Simulation summary

Formula; Symmetry; Case; Method; Result
MgZn4S5; P3m1; (11-20) surface, ending in MgZn4S5 over MgZn4S5; DFT-r2SCAN; outward relaxation of surface Mg atoms relative to the slab center -0.11 Å
C6H12Ga4O18P6 (011); P-1, #2; a half layer of O termination above O, P, H, GaHO, a half layer of O and C; r²SCAN+rVV10; outward relaxation of surface O atoms relative to the slab center 0.03 Å
Ba3Mg7In4 (010); C2/m, #12; Ba3Mg7In4 termination above Ba3Mg7In4; DFT-r2SCAN; outward relaxation of surface In atoms relative to the slab center 0.05 Å
SrCrF6 (010); C2/m, #12; 2 F termination above SrCrF2; r²SCAN+U; outward relaxation of surface F atoms relative to the slab center 0.04 Å
CaNi5Si2; Immm; (011) surface, ending in half a plane of Ca over Ni; DFT-r2SCAN; outward relaxation of surface Ca atoms relative to the slab center -0.20 Å
Ti2S3 (11-23); R-3, #148; a half layer of Ti termination above 3 S; DFT-r2SCAN; outward relaxation of surface Ti atoms relative to the slab center -1.83 Å
CaTa2O6 (10-1); C2/m, #12; O termination above O and TaO; DFT-r2SCAN; outward relaxation of surface O atoms relative to the slab center -0.03 Å
VRhZn (100); P4/nmm, #129; a half layer of VRhZn termination above VRhZn; DFT-r2SCAN; "outward relaxation of surface V atoms relative to the slab center -0.10 Å; outward relaxation of surface Rh atoms relative to the slab center 0.20 Å; outward relaxation of surface Zn atoms relative to the slab center -0.03 Å"
CsCl-type CaPd; Pm-3m; (110) surface, ending in CaPd over CaPd; DFT-r2SCAN; "outward relaxation of surface Ca atoms relative to the slab center 0.13 Å; outward relaxation of surface Pd atoms relative to the slab center -0.24 Å"